## Pb₃MgS₄ in #221
GGA-PBEsol results
remark: doubtful: the cell and its end members may not have kept one structure
mixing energy relative to PbS and MgS in the Fm-3m structure: 107.6 meV per atom

## PbMgS₂ in #123
PET-OMAD-S (machine-learned potential) results
remark: doubtful: the cell and its end members may not have kept one structure
mixing energy relative to PbS and MgS in the Fm-3m structure: 159.1 meV per atom